## Ni4CuGe (C2/m)
r2SCAN results
partial DOS of Ni 3d states at E_F per eV and Ni atom: 0.93
partial DOS of Cu 3d states at E_F per eV and Cu atom: 0.17
partial DOS of Ge 4s states at E_F per eV and Ge atom: 0.094
partial DOS of Ge 4p states at E_F per eV and Ge atom: 0.22

## PdAu6In (Amm2)
r2SCAN results
partial DOS of Pd 4d states at E_F per eV and Pd atom: 0.37
partial DOS of Au 5d states at E_F per eV and Au atom: 0.10
partial DOS of In 5s states at E_F per eV and In atom: 0.10
partial DOS of In 5p states at E_F per eV and In atom: 0.51

## Sn4SbTeSe2 (P2/m)
r2SCAN+rVV10 results
maximum ρλ over the transport axes: 22.6 ×10⁻¹⁶ Ω m²

## Hf2ZrPd9 (P4/mmm)
r2SCAN results
Hf–Pd nearest-neighbor distance: 2.81 Å
NN Pd–Pd separation: 2.81 Å
Zr–Pd nearest-neighbor distance: 2.82 Å

## Cu2As4S3Cl2 (P2_1/m)
r2SCAN+rVV10 results
modulus of rigidity (G): 13.2 GPa
E: 33.8 GPa
negative ratio of transverse to axial strain: 0.27
density: 4.05 g cm⁻³
bulk modulus under hydrostatic loading: 24.7 GPa
A_U: 0.24

## Fe4PtAl5 (P4/mmm)
r2SCAN results
g(E_F): 0.46 per eV per atom

## TiNb5Co6 (Immm)
r2SCAN results
maximum ρλ over the transport axes: 17.1 ×10⁻¹⁶ Ω m²
spin polarization of the current: -8 %

## Na2(OH)Cl (P21/m)
r2SCAN results
number of electrons in occupied 2p states per O atom: 5.2
centre of gravity of the occupied O 2p states with respect to the top of the valence band: -1.27 eV
number of electrons in occupied 1s states per H atom: 0.3
centre of gravity of the occupied H 1s states with respect to the top of the valence band: -4.23 eV
number of electrons in occupied 3p states per Cl atom: 5.7
centre of gravity of the occupied Cl 3p states with respect to the top of the valence band: -1.60 eV

## Ti4ZnInN2 (P-6m2)
r2SCAN results
absorptive part of the interband relative permittivity at 3 eV: 14
absorptive part of the interband relative permittivity at 5 eV: 11

## Eu2Pt3Si5 (Ibam)
r2SCAN results
reflectivity (450 nm): 43 %
reflectivity (550 nm): 43 %
reflectivity (633 nm): 47 %
reflectivity (650 nm): 49 %

## Fr2AgAsBr6 (Fm-3m)
r2SCAN+rVV10 shifted to the HSE06 gap results
long-wavelength refractive index: 2.41
electronic part of the relative permittivity (ε_el): 5.81
refractive index at a wavelength of 589 nm: 2.80
E_onset (direct absorption, α = 1/μm): 2.62 eV
computed absorption edge offset above E_g: 1.20 eV
E_onset (direct absorption, α = 10/μm): 2.62 eV

## ZrNi4Ru (F-43m)
r2SCAN results
μ_Zr: -0.19 Bohr magnetons
μ_Ni: 0.56 Bohr magnetons
μ_Ru: 1.04 Bohr magnetons

## Ni3Zn2Ga (P-3m1)
r2SCAN results
unscreened Drude plasma frequency ħω_p: 6.60 eV
minimum unscreened ħω_p over polarizations: 6.51 eV
lowest bulk plasmon energy: 14.32 eV
localised surface plasmon Q factor (−ε_1/ε_2) for 633 nm light: 0.45
total solar absorptance of an opaque surface: 37 %
visible light transmittance of a 10 nm film: 40 %

## C5H6OS2 (P2_1/c)
r2SCAN+rVV10 results
oxygen electric field gradient (V_zz): -12.4 ×10²¹ V/m²
EFG asymmetry parameter η at the O site: 0.32
O NQCC (absolute value): 7.65 MHz
O NQR frequency ν_NQR (highest line): 2.25 MHz

## CsTiGeI6 (C2)
r2SCAN+U+rVV10 results
volume: 45.8 Å3/atom

## K2Fe2O(AsO4)2 (Pnma)
r2SCAN+U shifted to the HSE06 gap results
long-wavelength refractive index: 1.79
electronic part of the relative permittivity (ε_el): 3.20
refractive index at a wavelength of 589 nm: 1.84
optical anisotropy Δn in the long-wavelength limit: 0.051
Δn at 589 nm: 0.069
V-number: 20

## Ra3Tc2O8 (R-3m)
r2SCAN shifted to the HSE06 gap results
ordinary refractive index at 589 nm: 2.09
n (E ∥ c, λ = 589 nm): 2.12

## SnHSe2 (Pm)
r2SCAN+rVV10 results
average Bader volume per Sn atom: 23.1 Å3
average Bader volume per H atom: 6.3 Å3
average Bader volume per Se atom: 34.8 Å3

## Cs3Bi3SnS8 (R-3m)
HSE06 results
computed band gap E_g: 1.74 eV

## MnCrTiO6 (P4_2nm)
r2SCAN+U shifted to the HSE06 gap results
ordinary refractive index at 589 nm: 3.01
n (E ∥ c, λ = 589 nm): 3.71

## Rh2ZnSn4 (R-3m)
r2SCAN results
width of the hyperbolic frequency range: 0.00 eV
avg. Im ε_inter for λ from 800 to 2500 nm: 38

## Ti3Mn2Pd (P4/mmm)
r2SCAN results
manganese electric field gradient (V_zz): 2.06 ×10²¹ V/m²
EFG asymmetry parameter η at the Mn site: 0.00
Mn NQCC (absolute value): 16.4 MHz
Mn NQR frequency ν_NQR (highest line): 4.93 MHz
palladium electric field gradient (V_zz): -8.07 ×10²¹ V/m²
EFG asymmetry parameter η at the Pd site: 0.00

## Cu5Au7Sn (Imm2), 119Sn Mössbauer spectrum
r2SCAN results
Sn isomer shift relative to CaSnO3 or SnO2: 2.90 mm/s
Mössbauer quadrupole splitting of tin: 0.57 mm/s
tin electric field gradient (V_zz): -6.21 ×10²¹ V/m²
EFG asymmetry parameter η at the Sn site: 0.82

## BaYZn2Ge2 (P-3m1)
r2SCAN results
average Bader volume per Ba atom: 29.1 Å3
average Bader volume per Y atom: 16.6 Å3
average Bader volume per Zn atom: 19.7 Å3
average Bader volume per Ge atom: 28.3 Å3